Computed values

A carbon substitutional on nitrogen paired with a vacant nitrogen site in β-Si3N4 [P63/m, No. 176] (3-fold Si-coordinated N site (mean distance 1.73 Å) and 3-fold Si-coordinated N site (mean distance 1.74 Å), total magnetic moment 0 μB for q = 0 and 1 μB for q = -1) was studied in HSE06 + one-dimensional multiphonon theory (remark: one vibration describes it poorly; from an extrapolated curve; such values missed their lab check badly, and real capture can be far faster), where its direct multiphonon capture cross-section at 300 K (electron capture at charge 0) equals 4.4e-16 cm², its direct multiphonon capture cross-section at 150 K (electron capture at charge 0) equals 3.3e-16 cm², its direct multiphonon capture cross-section at 450 K (electron capture at charge 0) equals 5.6e-16 cm², its direct multiphonon capture coefficient at 300 K (electron capture at charge 0) equals 6.1e-09 cm³/s and its activation energy of the capture cross-section near 300 K (electron capture at charge 0) equals 0.02 eV.